Simulation summary

| Crystal | Functional | Energy referenced to the starting point [eV] |
|---|---|---|
| Si: silicon with 4 Si added, in charge state +2, structure aa3b36 | PBEsol | -0.55 |